{"compound": "interstitial O2 molecule in 5:1:3 amorphous In-Ga-Zn oxide (ratio In:Ga:Zn)", "system": "void-adjacent site, q = 0 geometry: triplet O2, no metal bond on one O, d(O–In) = 2.59 Å for the other, EF = E_CBM, referenced to gas-phase O2", "method": "DFT-HSE06", "remark": "a learned potential made the glass; not checked against measurements, and a related check on crystals missed; without dispersion; one site in one model", "E_form, charge state 0 [eV]": 0.68, "E_form, charge state -1 [eV]": 0.27, "E_form, charge state -2 [eV]": 0.44}
{"compound": "cyclo-C(CH2CH3)CH2CH2CH2CHCH_ads at the Ru(0001) surface", "method": "r2SCAN+rVV10//rev-vdW-DF2", "remark": "the same calculation in rev-vdW-DF2 missed its lab check", "formation energy relative to CH4(g) and H2(g) [eV]": 5.26}
{"compound": "N_O in amorphous In-Ga-Zn-O (In:Ga:Zn = 1:4:1)", "system": "in place of an O atom that was bonded to Ga at 1.82 and 1.83 Å and Zn at 2.02 Å, Fermi level at the bottom of the conduction band, with 1/2 N2 and 1/2 O2 as references", "method": "DFT-r2SCAN", "remark": "a learned potential made the glass; not checked against measurements, and a related check on crystals missed; one site in one model; in a larger cell the conduction band may take its electrons", "E_form, charge state -1 [eV]": 4.00}
{"compound": "cyclo[CCHCHCHCH] adsorbed on Si-terminated MnP-type RhSi(011) (axes b < a < c)", "method": "r2SCAN+rVV10//rev-vdW-DF2", "remark": "the same calculation in rev-vdW-DF2 missed its lab check", "formation energy relative to CH4(g) and H2(g) [eV]": 6.21}
{"compound": "CCHOH adsorbed on the Ir (111) facet", "method": "optB88-vdW//rev-vdW-DF2", "remark": "the same calculation in rev-vdW-DF2 missed its lab check", "E_f [CH4(g)/H2O(g)/H2(g) reference] [eV]": 1.92}
{"compound": "CH3CH2CHC adsorption on Ru/Si-terminated CsCl-type RuSi(110)", "method": "r2SCAN+rVV10//rev-vdW-DF2", "remark": "the same calculation in rev-vdW-DF2 missed its lab check", "formation energy relative to CH4(g) and H2(g) [eV]": 3.57}
{"compound": "adsorbed CCCCC on the Al-terminated γ-TiAl(110) surface", "method": "rev-vdW-DF2", "remark": "this method missed its lab check", "formation energy relative to CH4(g) and H2(g) [eV]": 6.32}
{"compound": "NH2NH on NH-precovered Mo(110) (7.1 NH/nm²)", "system": "surface cell area 1.12 nm²", "method": "optB88-vdW//rev-vdW-DF2", "remark": "the same calculation in rev-vdW-DF2 missed its lab check on clean surfaces; the layer rearranges into a lower form than its reference; the layer has a lower arrangement that the search missed; the search may have missed a lower arrangement of the layer", "formation energy relative to NH3(g) and H2(g) [eV]": 0.17, "weakening of adsorption relative to the clean surface (positive if weaker) [eV]": 0.58}
{"compound": "a-Al2O3/a-InGaZnO4 interface with a nearby oxygen vacancy", "system": "5.1 Å deep in a-InGaZnO4 from interface 2, bonded to 2 In and 2 Zn, for EF at the valence band edge of a-InGaZnO4 and O2 molecules as the reservoir", "method": "HISS", "remark": "one site in one model; not converged with the cell's size; not checked against measurements", "E_form(q = +1) [eV]": 0.99, "E_form(q = 0) [eV]": 3.58}
{"compound": "CH2NCH2 adsorbed on the N/Ti termination of TiN(100)", "method": "r2SCAN+rVV10//rev-vdW-DF2", "remark": "the same calculation in rev-vdW-DF2 missed its lab check", "E_f [CH4(g)/NH3(g)/H2(g) reference] [eV]": 2.86}
{"compound": "oxygen interstitial defect in a-In-Zn-O, In/Zn = 1/1", "system": "at a site where it rests at charge 0 as a peroxide ion, with O bonded to In at 2.19 Å, In at 2.23 Å, In at 2.30 Å, and O bonded to Zn at 1.99 Å, In at 2.27 Å, Fermi level at the conduction band minimum, against ½O2", "method": "DFT-HSE06", "remark": "a learned potential made the glass; not checked against measurements, and a related check on crystals missed; one site in one model; includes a lasting rearrangement of the glass", "E_form, charge state -2 [eV]": -0.43}
{"compound": "O2 as a molecular interstitial in an amorphous oxide with cation composition In:Ga = 1:1", "system": "site next to a void, relaxing at q = 0 to triplet O2 with no O–metal bonds, Fermi level at the CBM, referenced to gas-phase O2", "method": "DD-PBE0", "remark": "a learned potential made the glass; not checked against measurements, and a related check on crystals missed; without dispersion; one site in one model", "E_form, charge state 0 [eV]": 0.96, "E_form, charge state -1 [eV]": 0.16, "E_form, charge state -2 [eV]": -0.01}
{"compound": "cyclo[CCCCHCHCH] adsorbed on Si/Ti-terminated C54-TiSi2(131) (axes a < b < c)", "method": "r2SCAN+rVV10//rev-vdW-DF2", "remark": "the same calculation in rev-vdW-DF2 missed its lab check", "formation energy relative to CH4(g) and H2(g) [eV]": 7.60}
{"compound": "interstitial hydrogen in amorphous indium gallium zinc oxide (In:Ga:Zn = 2:1:2)", "system": "mean across sites, EF at CBM, reservoir ½H2", "method": "DD-PBE0", "remark": "a learned potential made the glass; not checked against measurements", "E_form, charge state +1 [eV]": -0.60, "E_f (q = -1, hydride only at q = -1) [eV]": 0.79}
{"compound": "Cl on O's site in amorphous In-Ga-Zn oxide (In:Ga:Zn = 2:2:1)", "system": "at an O site originally bonded to Ga at 1.93 Å, In at 2.09 Å, Zn at 2.15 Å, In at 2.15 Å, Fermi level at the conduction band minimum, against ½Cl2 and ½O2", "method": "DFT-r2SCAN", "remark": "a learned potential made the glass; not checked against measurements; one site in one model; in a larger cell the conduction band may take its electrons; includes a lasting rearrangement of the glass", "E_form, charge state -1 [eV]": 3.61}
{"compound": "CH3C(N)NH2 adsorbed on the Co (0001) facet", "method": "optB88-vdW//rev-vdW-DF2", "remark": "the same calculation in rev-vdW-DF2 missed its lab check", "E_f [CH4(g)/NH3(g)/H2(g) reference] [eV]": 1.20}
{"compound": "adsorbed Al atom on fcc-Al(311)", "system": "larger supercell (132 sites), unreconstructed surface", "method": "DFT-PBEsol", "remark": "not checked against measurements", "formation energy E_f, bulk reference [eV]": 0.29}
{"compound": "CCHCHCHC surface species on a TaSi2(10-12) slab with silicon termination", "method": "r2SCAN+rVV10//rev-vdW-DF2", "remark": "the same calculation in rev-vdW-DF2 missed its lab check", "formation energy relative to CH4(g) and H2(g) [eV]": 6.07}
{"compound": "N on O's site in amorphous In-Zn oxide (In:Zn = 1:2)", "system": "at an O site originally bonded to Zn at 1.96 Å, Zn at 2.03 Å, In at 2.06 Å, In at 2.46 Å, Fermi level at the conduction band minimum, against ½N2 and ½O2", "method": "DFT-HSE06", "remark": "a learned potential made the glass; not checked against measurements, and a related check on crystals missed; one site in one model", "E_form, charge state +1 [eV]": 5.00, "E_form, charge state -1 [eV]": 3.90}
{"compound": "self-trapped holes (a peroxide at charge +2) in amorphous InGaZnO4 (cooled at 270 K/ps)", "system": "on atoms within a few Å of an O site at the top of the valence band, originally bonded to Zn at 1.84 Å, Ga at 1.89 Å, Zn at 1.92 Å, Fermi level at the conduction band minimum, against the perfect film", "method": "DFT-HSE06", "remark": "a learned potential made the glass; not checked against measurements, and a related check on crystals missed; a single hole may be bound too weakly; one site in one model", "E_form, charge state +1 [eV]": 1.69}
{"compound": "MoO(NH2)Cl2 adsorbed on Mo/N-terminated β-Mo2N(001)", "method": "RPBE//rev-vdW-DF2", "remark": "the same calculation in rev-vdW-DF2 missed its lab check", "ΔE_form, energy zero set by solid Mo and HCl, NH3, H2O and H2 gases [eV]": -3.99}
{"compound": "NH adsorbed on Rh(111)", "method": "optB88-vdW//rev-vdW-DF2", "remark": "the same calculation in rev-vdW-DF2 missed its lab check", "formation energy relative to NH3(g) and H2(g) [eV]": -0.24}
{"compound": "chlorine interstitial defect in a-In-Ga-O, In/Ga = 2/1", "system": "at a site where it rests at charge -1 as a chloride ion, with Cl bonded to In at 2.47 Å, Ga at 2.70 Å, In at 2.83 Å, Fermi level at the conduction band minimum, against ½Cl2", "method": "DFT-r2SCAN", "remark": "a learned potential made the glass; not checked against measurements; one site in one model; includes a lasting rearrangement of the glass", "E_form, charge state -1 [eV]": -0.16}
{"compound": "an N vacancy near the interface of amorphous Al2O3 on amorphous Si3N4", "system": "0.2 Å into the amorphous Si3N4 from interface 2, at a site bonded to 2 Al + 2 Si, Fermi level at the VBM of amorphous Si3N4, against N2 molecules", "method": "DFT-r2SCAN", "remark": "one site in one model; not checked against measurements", "E_form(q = +1) [eV]": 3.00, "E_form(q = 0) [eV]": 4.01, "E_form(q = -1) [eV]": 5.72}
{"compound": "W(CH3)4 adsorbed on the W (110) facet", "method": "r2SCAN+rVV10//rev-vdW-DF2", "remark": "the same calculation in rev-vdW-DF2 missed its lab check", "formation energy E_f with respect to solid tungsten and gaseous CH4 and H2 [eV]": 1.73}
{"compound": "CCHCHCHCHC surface species on a Mo5Si3(110) slab with silicon termination", "method": "r2SCAN+rVV10//rev-vdW-DF2", "remark": "the same calculation in rev-vdW-DF2 missed its lab check", "formation energy relative to CH4(g) and H2(g) [eV]": 7.47}
{"compound": "a-HfO2/a-InGaZn4O7 interface with a nearby oxygen vacancy", "system": "5.1 Å deep in a-InGaZn4O7 from interface 2, bonded to 2 Ga and 2 Zn, for EF at the valence band edge of a-InGaZn4O7 and O2 molecules as the reservoir", "method": "DFT-HSE06", "remark": "one site in one model; not checked against measurements", "E_form(q = 0) [eV]": 4.16}
{"compound": "CH2CCCHCHC adsorbed on the Ni/Si termination of NiSi(111)", "method": "rev-vdW-DF2", "remark": "this method missed its lab check", "formation energy relative to CH4(g) and H2(g) [eV]": 7.10}
{"compound": "Si-terminated HfSi(210) (lattice constants b < c < a) with adsorbed SiHOCH3", "method": "rev-vdW-DF2", "remark": "this method missed its lab check", "E_form using CH4, H2O, SiH4 and H2 gases as references [eV]": -0.70}
{"compound": "EtCp adsorbed on Si-terminated CoSi2(111)", "method": "rev-vdW-DF2", "remark": "this method missed its lab check", "formation energy relative to CH4(g) and H2(g) [eV]": 6.31}
{"compound": "AlH(CH3)2I adsorbed on Al/Sc-terminated Al3Sc(111)", "method": "rev-vdW-DF2", "remark": "this method missed its lab check; some starts fell apart, so it may be short-lived", "E_form using solid Al and CH4, HI and H2 gases as references [eV]": -1.47}
{"compound": "surface-bound CH3CH(CH3)N on aluminum-terminated θ-CuAl2(001)", "method": "RPBE//rev-vdW-DF2", "remark": "the same calculation in rev-vdW-DF2 missed its lab check", "E_f [CH4(g)/NH3(g)/H2(g) reference] [eV]": 1.78}